Computed values

formula & theory & remark & log10 of the upper-bound first-order rate constant (s⁻¹) in the high-pressure limit at 200 °C & log10 of the upper-bound first-order rate constant (s⁻¹) in the high-pressure limit at 300 °C & log10 of the upper-bound first-order rate constant (s⁻¹) in the high-pressure limit at 400 °C \\
\hline
gas-phase reaction AlCl2(NEtMe) → AlCl2 + NEtMe & a collision-limit estimate on CCSD(T)//PBE0-D3(BJ) & not checked against measurements & -23.8 & -16.3 & -11.0 \\
gas-phase reaction GeCl3(O2CH) → GeCl3 + O2CH & a collision-limit estimate on ωB97M-V//PBE0-D3(BJ) & not checked against measurements & -21.6 & -14.5 & -9.5 \\